First-principles data

Compound	System	Theory	Remark	Contact hyperfine parameter for O-17 [MHz]	Principal ¹⁷O hyperfine coupling constant of smallest magnitude [MHz]	Intermediate-magnitude ¹⁷O A-tensor principal component [MHz]	¹⁷O hyperfine principal value (largest in magnitude) [MHz]
amorphous InGaZnO4 (a-InGaZnO4)	O atom (neighbours Zn at 1.95 Å (which has 4 O), In at 2.18 Å (5 O), In at 2.21 Å (4 O), In at 2.26 Å (5 O); 3.16 Å from the defect) at an O vacancy (charge +1; the missing O was bonded to 2 In and 1 Zn; nearest metals In at 1.9 Å, In at 2.2 Å, Zn at 2.5 Å, Ga at 3.4 Å and Ga at 3.6 Å)	LAK on r2SCAN geometries	not checked against measurements; a learned potential made the glass; this form is never the stable one in HSE06	-36.5	-29.4	-29.6	-50.5